Formula  Case  Method  Nearest-neighbor Co-Ru distance (shortest) [angstrom]  Bader charge q$_B$ of the Co impurity [e]  Solute-induced expansion normal to the boundary (relative to the clean boundary) [angstrom]
hcp Ru (11$\bar{2}$1)[1$\bar{1}$00] symmetrical tilt grain boundary containing Co  substituting for Ru, 2.39 solute atoms per nm²  r2SCAN meta-GGA  2.50  0.26  -0.04